{"formula": "a-InGaZnO4 cooled at a rate of 270 × 10¹² K/s", "case": "O atom (bonded to 1 In and 2 Ga; 3.69 Å from the defect) at an O vacancy holding one H (charge -1; as H on metal; the missing O was bonded to 1 In, 1 Ga and 2 Zn; nearest metals Ga at 1.9 Å, Zn at 2.4 Å, Zn at 2.5 Å, In at 2.9 Å and Ga at 3.4 Å)", "xc": "r2SCAN", "remark": "such values missed their lab check; a learned potential made the glass; it may ionize in a larger cell; metals trap two of the electrons, and in HSE06 such forms are almost never as stable as charge +1", "¹⁷O NMR quadrupolar coupling parameter C_Q [MHz]": 5.35, "quadrupolar asymmetry parameter η_Q": 0.48}
{"formula": "a-InGaZnO (In:Ga:Zn = 3:1:2)", "case": "O atom (bonded to 3 In and 1 Zn; 3.53 Å from the defect) at interstitial H (charge -1; as a hydroxyl; nearest metals In at 2.6 Å, In at 2.6 Å, Ga at 2.7 Å, Zn at 2.8 Å and In at 3.1 Å)", "xc": "LAK on r²SCAN geometries", "remark": "such values missed their lab check; a learned potential made the glass; it may ionize in a larger cell; metals trap two of the electrons, and in HSE06 such forms are almost never as stable as charge +1", "¹⁷O NMR quadrupolar coupling parameter C_Q [MHz]": 2.96}